formula	functional	minimum adsorbate–surface C–Si distance [Å]	minimum adsorbate–surface C–Mo distance [Å]	longest C-C bond length in the adsorbate [Å]	r_max(C–H), adsorbate-internal bonds [Å]
CHCHCHC on (110)-oriented tetragonal MoSi2 with a mixed Mo/Si terminating layer	rev-vdW-DF2	1.84	2.37	1.45	1.10